DFT results

Crystal & Space group & System & Theory & Remark & Result \\
\hline
aqueous conversion of [LaCl(OH)(H2O)7]⁺ (capped square antiprismatic, singlet) to [LaCl(OH)(H2O)6]⁺ (dodecahedral, singlet) & - & mass-balanced with liquid-phase water & ωB97M-V/SMD//B3LYP-D4 with no outer waters & not checked against measurements & standard Gibbs free energy change at 25 °C -8.7 kJ/mol \\
amorphous indium zinc oxide with an atomic In:Zn ratio of 1:1 & - & In atom (neighbours O at 2.09, 2.09, 2.11, 2.23, 2.29 and 2.59 Å; nearest metal Zn at 2.89 Å; 4.53 Å from the defect) at interstitial H (charge 0; as H on metal; nearest metals Zn at 1.8 Å, Zn at 1.8 Å, Zn at 2.9 Å, Zn at 3.1 Å and In at 3.6 Å) & LAK on r²SCAN geometries & a learned potential made the glass; the isotropic part lacks core polarization; this form is never the stable one in HSE06 & isotropic hyperfine constant A_iso of ¹¹⁵In -24.6 MHz; principal value of A(¹¹⁵In) with the smallest magnitude -23.0 MHz; intermediate-magnitude principal value of the ¹¹⁵In hyperfine tensor -25.2 MHz; largest-magnitude principal value of the ¹¹⁵In hyperfine tensor -25.6 MHz \\
gaseous WCp(CO)2 & - & name: dicarbonyl(cyclopentadienyl)tungsten & binary-encounter-Bethe (BEB) theory on Hartree-Fock orbitals with an ωB97M-V threshold & not checked against measurements; Hartree-Fock's electronic state may differ from DFT's; a ground state's spin is unsure & total EI cross section (50 eV) 19.1 Å²; total EI cross section (70 eV) 20.5 Å²; total EI cross section (100 eV) 20.2 Å²; total EI cross section (200 eV) 16.4 Å²; total EI cross section (500 eV) 9.81 Å²; total EI cross section (1000 eV) 6.00 Å² \\
hexagonal molybdenum phosphide & No. 187 & freestanding 0.8-nm-thick (0001)-oriented thin film, 5-layer slab, P-terminated on both sides & RPBE on rescaled r²SCAN geometries & not checked against measurements & energy ΔE above the bulk crystal at T = 0 K with a black phosphorus reservoir for atoms in excess of stoichiometry 0.275 eV/atom; excess energy per unit nominal surface area at 0 K with black P as the reference for surplus atoms 1.20 J m-2 \\
reaction Al(N(CH3)2)* → Al* + N(CH3)2* on Al-terminated θ-CuAl2(001) & - & - & r²SCAN+rVV10//rev-vdW-DF2 & this method puts whole depositions too far uphill & reaction energy E_rxn, non-interacting separate adsorbates -0.18 eV \\
orthorhombic Al3Ni5 & No. 65 & off-center substitutional N at the Ni site, Wyckoff 4h Ni site, lattice parameter a smaller than b & RPBE & not checked against measurements & defect formation energy relative to the lowest-energy N site at the Ni-rich limit where a native defect becomes spontaneous 0.33 eV; defect formation energy relative to the lowest-energy N site at the Al-rich limit where a native defect becomes spontaneous 0.01 eV; defect formation energy relative to the lowest-energy N site, with chemical potentials halfway between their extremes 0.17 eV \\
first transition state in the aqueous cleavage of the Si-O bond of Si(OH)2F-OSi(OH)3 (a cluster model of SiO2) by F⁻ with NH4⁺ & - & 3 further explicit waters, etchant at 1 mol/L, its parts already together, associative path; at this point: Si-F forms & B3LYP-D4/C-PCM & - & internuclear distance of the scissile Si–O bond to the leaving group 1.618 Å; magnitude of the imaginary frequency ν‡ 177 cm-1; bond-forming Si–F distance 2.322 Å; entering group–reaction centre–leaving group angle 84 ° \\
am-InGaZnO4 & - & O atom (bonded to 2 In and 1 Ga; 3.87 Å from the defect) at interstitial H (charge +1; as a hydroxyl; nearest metals Ga at 2.5 Å, Ga at 2.6 Å, In at 2.6 Å, Ga at 2.9 Å and Zn at 3.1 Å) & r2SCAN & not checked against measurements; a learned potential made the glass; without the cell's charged background, about 0.2 eV higher per unit of positive charge; with the core hole its sign may differ & initial-state O 1s core-level binding energy shift relative to the O average in the defect-free film -0.08 eV; change in the atom's initial-state O 1s binding energy on introducing the defect 0.28 eV \\
Cu2O(100) with 5.6 bridging OH per nm² (a model of copper's native oxide) & - & reaction [C6H6N]* + MoCl5 → Cl* + [C6H6N]MoCl4 at a full inhibitor layer of aniline (bound by aniline + OH* → C6H6N* + H2O; 4.2 per nm²), 1.43 nm² cell, gas at 10 Pa & transition-state theory on r²SCAN+rVV10 & not checked against measurements; a surface atom is drawn up, over an unknown barrier; from a constrained structure, not a true saddle; in the adsorbed product the ligand only bridges to the surface; its electronic state is in doubt; other bonds change too; with estimated vibrations & log10 of the reverse rate constant in s⁻¹ at 400 °C 6.1 \\
the gas-phase ligand exchange Al(CH3)3 + Si2H6 → AlH(CH3)2 + CH3SiH2SiH3 & - & - & CCSD(T)//ωB97X-D3(BJ) & not checked against measurements & reaction enthalpy ΔHr (298 K) 5.4 kJ/mol \\
gaseous V(OH)2 & - & name: dihydroxovanadium & ωB97M-V//ωB97X-D3(BJ) & - & energy change of the cation on relaxation from the neutral geometry -0.21 eV \\
Au(111) with 3.4 F per nm² on its terrace & - & etch step *AuF2 + *F → AuF3(g) (the Au is an adatom, and takes F from the terrace), 1.16 nm² cell & r²SCAN+rVV10 & - & zero-point-energy contribution to the activation barrier 0.01 eV; zero-point correction to the reaction energy to the separated products 0.00 eV \\
Si(111) with one H bonded to every outermost Si atom & - & etch step (*Si)3SiF + HF(g) + HF(g) → (*Si)2SiF2 + *SiH + HF(g) (HF breaking the Si-Si back bond, with a second HF as the proton's relay), 1.15 nm² surface cell & r²SCAN+rVV10 & - & ZPE(TS) − ZPE(adsorbed state) -0.14 eV; ZPE correction to ETS (referenced to separated reactants) 0.01 eV; ΔZPE of co-adsorption of both reactants, pre-reaction 0.15 eV; ΔZPE of reaction (separated reactants → separated products) 0.03 eV \\
4H-silicon carbide & - & O–vacancy defect pair (O(C)–V(Si)), 4H polytype, charge +1, spin 3/2, on the hexagonal site of C and the quasi-cubic site of Si, about Cs symmetry, nucleus: O with 3 Si at 1.84 Å, part of the defect, 3.52 Å from the atom with the most spin & HSE06 & a state with opposed spins is lower; not HSE06's ground state & isotropic hyperfine interaction with the oxygen-17 nucleus -0.98 MHz; ¹⁷O axial hyperfine parameter b with A∥ = a + 2b -0.70 MHz; eQV_zz/h at the ¹⁷O nucleus 6.42 MHz; nuclear quadrupole coupling asymmetry η 0.04; net spin within the atom's Voronoi cell 0.020 electrons; Np↑ − Np↓ in the atom's PAW sphere 0.010 electrons \\
gas-phase electron-impact dissociative ionization e + SiOF → SiO⁺ + F + 2e & - & - & B2GP-PLYP-D3(BJ)//ωB97X-D3(BJ) & not checked against measurements & Eth (thermochemical, 0 K) 15.20 eV \\
PH3 on a β-Si3N4(0001) substrate with OH and NH areal densities of 6.0 and 6.0 nm⁻², respectively & - & non-dissociative adsorption, θ = 0.67 nm⁻² & r²SCAN+rVV10 & the surface is metastable, as it has a lower form & adsorbate net charge from Bader analysis 0.04 e; change in vacuum level on adsorption -0.17 eV \\